Calculated properties

Compound	Case	Theory	Remark	Result
half-monolayer (2×1) phase of O in triply coordinated sites on Mo(110)	surface Mo atom (bonded to O and 10 Mo, and to O of the adsorbate; 1.1 Å below the adsorbate-free surface's top heavy atom) beside intact adsorbed CF3COOH, surface concentration Γ = 0.89 nm⁻²	RPBE ΔSCF on r2SCAN+rVV10 geometries	its lab check passed, but had no case like this; at best metastable, as a reacted form is lower	Mo 3d5/2 core-level binding energy relative to EF (calibrated against one experimental peak) 228.18 eV; Mo 3d5/2 relative binding energy (substrate line set to zero) 0.28 eV
SiO₂(101) (α-cristobalite, single SiOH: 4.9 nm⁻²)	Mo atom (in CHCl3MoO2; bonded to 2 O and 3 Cl, and to O of the surface) of the adsorbed product of the step O-MoCl4* + HCOOH → O-MoCl3(O2CH)* + HCl (earlier: MoCl5 binds at O-H and loses Cl as HCl), surface concentration Γ = 0.61 nm⁻²	HSE06 ΔSCF on r2SCAN+rVV10 geometries	its lab check passed, but had no case like this; its calibration, in a metal, may not carry over; the product may have lower forms; less sure, as electrons probably drifted into a level that the hole pulls down; about the mean of a spin-split line; functionals disagree widely; less sure for a transition metal in a compound	Mo 3d5/2 XPS binding energy referred to the vacuum level of the surface before adsorption and calibrated to a single measured peak 239.52 eV